Computed values

formula	space group	theory	mean atomic volume [Å3/atom]
Tl2Mn3Se6	C2/m	r2SCAN meta-GGA	24.8
Co3Fe6Ge3O16	Cm	r2SCAN+U	10.6